Q: What does r²SCAN+rVV10 give for SrCl2 (111) covered by Bi2Se3 (0001)?
A: The interface separation energy is 0.163 J m-2, the minimum atom–atom distance between film and substrate is 3.42 Å and the interface dipole is 0.0815 eV.

Q: What does r²SCAN+rVV10 give for P4/mmm MnIr(112) on Pm-3m SrTiO3(110) (remark: this method failed a lab check: work of separation)?
A: The interface separation energy is 1.72 J m-2.

Task: estimate the r²SCAN+rVV10 result for RbHoSe2 (11-20) covered by La2O2S (0001), lattice match 4.
Answer: interface separation energy 0.756 J m-2, minimum atom–atom distance between film and substrate 2.11 Å and interface dipole -0.306 eV

Task: estimate the r²SCAN+rVV10 result for PtS (101) covered by NdCd (110) (remark: this method failed a lab check: work of separation).
Answer: interface separation energy 2.58 J m-2

Task: estimate the r²SCAN+rVV10 result for BaPdS2 (010) covered by WSe2 (0001).
Answer: interface separation energy 0.423 J m-2, minimum atom–atom distance between film and substrate 3.43 Å and interface dipole 0.594 eV

Q: What does r²SCAN+rVV10 give for rhombohedral CuAlO2 (01-12) covered by CrB (010) (remark: this method failed a lab check: work of separation)?
A: The interface separation energy is 2.27 J m-2.

Q: What does r²SCAN+rVV10 give for Fm-3m Fe3Al(100) on Fm-3m CoO(100) (remark: this method failed a lab check: work of separation)?
A: The interface separation energy is 3.56 J m-2.

Task: estimate the r²SCAN+rVV10 result for RbF (100) covered by TiSi2 (010) [Cmcm] (remark: this method failed a lab check: work of separation).
Answer: interface separation energy 0.440 J m-2

Q: What does r²SCAN+rVV10 give for C2/m Sr2Ru3O10(100) on Fm-3m Au(111)?
A: The interface separation energy is 0.647 J m-2, the minimum atom–atom distance between film and substrate is 2.41 Å and the ΔΦ (film relative to the substrate) is -1.02 eV.

Q: What does r²SCAN+rVV10 give for R-3m KNdTe2(10-11) on R3m InSe(0001), fit 2?
A: The interface separation energy is 0.200 J m-2, the minimum atom–atom distance between film and substrate is 3.29 Å and the interface dipole is -0.458 eV.

Q: What does r²SCAN+rVV10 give for MgAl2O4 (110) covered by Mg2GeO4 (110)?
A: The interface separation energy is 4.60 J m-2, the minimum atom–atom distance between film and substrate is 1.76 Å and the interface dipole is 0.423 eV.

Q: What does r²SCAN+rVV10 give for Mo2GaC (0001) covered by FePt (101)?
A: The interface separation energy is 4.79 J m-2, the minimum atom–atom distance between film and substrate is 2.55 Å and the ΔΦ (film relative to the substrate) is 0.0648 eV.